DFT results

ZrW2N4 in Pbcn (temperature: 300) was studied in r2SCAN, where its lattice contribution to the thermal conductivity at 300 K, maximized over direction (Boltzmann equation, r2SCAN functional) equals 35.39 W m-1 K-1, its Tr(κL)/3 of the isotopically pure material at 300 K (BTE, r2SCAN functional) equals 27.76 W m-1 K-1, its four-phonon scattering fraction for heat-carrying modes at 300 K from the Boltzmann transport equation with r2SCAN equals 5.3 %, its thermal-conductivity-weighted median phonon mean free path at 300 K from r2SCAN BTE calculations equals 67.5 nm, its lattice thermal conductivity along the a axis at 300 K from the Boltzmann transport equation with r2SCAN equals 9.67 W m-1 K-1 and its phonon thermal conductivity along b at 300 K from r²SCAN Boltzmann transport calculations equals 29.64 W m-1 K-1.